DFT results

r²SCAN gives Cu substituting for Co at the Σ5 (310)[001] symmetric tilt grain boundary in fluorite CoSi2 (1.12 solute atoms per nm²) (remark: a lower structure may exist) a shortest copper-silicon distance of 2.42 Å, a shortest copper-cobalt distance of 2.50 Å, a Bader charge of the Cu solute of -0.02 e and a segregation-induced normal expansion of the grain boundary, relative to the undecorated boundary of 0.01 Å.